W [Im$\bar{3}$m], Ag–vacancy pair moving on the W sublattice, path: the lowest for long-range travel; DFT-r2SCAN; activation energy for migration: 1.95 eV
3C-SiC [F$\bar{4}$3m], $\mathrm{Ag_{i}}$ migration, path: the lowest for long-range travel, charge +1; DFT-HSE06 (remark: not checked against measurements); activation energy for migration: 1.11 eV
the Mo adatom on bcc Mo(321), ideal cut; DFT-r2SCAN (remark: this method missed its lab check); migration barrier along [$\bar{1}$11]: 0.67 eV; sum of the formation and migration energies for diffusion along [$\bar{1}$11]: 1.30 eV; migration energy barrier transverse to [$\bar{1}$11]: 1.63 eV; E$_{a}$ (E$_{f}$ + E$_{m}$) for diffusion across [$\bar{1}$11]: 2.26 eV
vacant Os site at the Al-terminated (111) facet of OsAl (structure type CsCl), without reconstruction, thermodynamically most stable termination; DFT-PBEsol (remark: the same calculation in r2SCAN missed its lab check on pure metals' adatoms; may depend on the cell's size; this ideal face wouldn't be stable in equilibrium); hopping barrier: 2.38 eV